| crystal | case | theory | remark | intensity-weighted mean harmonic frequency [1/cm] |
|---|---|---|---|---|
| α-cristobalite SiO₂(101) surface with 4.9 single silanol groups per nm² | band of the antisymmetric deformation of CH3 bonded to N (4 modes per cell) at the reacting site after the step O-H* + SiMe2(NMe2)2 → O-SiMe2(NMe2)* + HNMe2, 1.6 nm² supercell | rev-vdW-DF2 | such values missed their lab check in r2SCAN+rVV10; the product may have lower forms | 1452 |